First-principles data

1. NaMgCo$_{6}$Si$_{4}$ [Imm2]: DFT (PBE) lattice constant a 6.689 Å, lattice constant b 8.887 Å, lattice constant c 5.308 Å
2. WRe$_{3}$B$_{8}$ [Imm2], +1.2% biaxial strain parallel to (001): DFT (PBEsol) lattice constant a 2.926 Å, lattice constant b 15.23 Å, lattice constant c 4.983 Å, density 12.40 g/cm³, mean distance to the nearest neighbour 1.956 Å, shortest distance from Re to its first shell of neighbours 2.238 Å
3. LaMn$_{2}$Li$_{3}$ [P6/mmm], uniaxial strain ε = -2.4% along [1-100]: DFT (PBEsol) lattice constant a 5.091 Å, lattice constant c 4.887 Å, density 4.014 g/cm³, mean distance to the nearest neighbour 2.706 Å, shortest distance from La to its first shell of neighbours 2.948 Å, longest distance from La to its first shell of neighbours 2.973 Å
4. Ti2HfCN2 [I4mm]: DFT (PBEsol) lattice constant a 3.069 Å, lattice constant c 13.14 Å, density 8.434 g/cm³, mean distance to the nearest neighbour 2.103 Å, shortest distance from Hf to its first shell of neighbours 2.170 Å, longest distance from Hf to its first shell of neighbours 2.229 Å
5. Ti [Im-3m]: DFT (PBEsol) lattice constant a 3.213 Å, density 4.794 g/cm³, mean distance to the nearest neighbour 2.782 Å; vs experimental value: a = 3.307 Å (β (bcc), above 900 °C), density 4.35 g/cm³ (β, bcc, high-temperature phase)
6. CsRbMnCl$_{4}$ [I4mm], ISPIN = 1: DFT (PBE) lattice constant a 4.875 Å, lattice constant c 16.70 Å, density 3.474 g/cm³, mean distance to the nearest neighbour 2.694 Å
7. Ga$_{3}$Al$_{2}$P$_{2}$As$_{3}$ [R3m]: DFT (PBE) lattice constant a 3.994 Å, lattice constant c 48.92 Å, density 4.054 g/cm³, mean distance to the nearest neighbour 2.430 Å
8. HfCoNi2Si4 [Pm]: DFT (PBEsol) lattice constant a 5.251 Å, lattice constant b 3.658 Å, lattice constant c 5.471 Å, density 7.549 g/cm³, mean distance to the nearest neighbour 2.319 Å, β of the conventional cell 102.0 °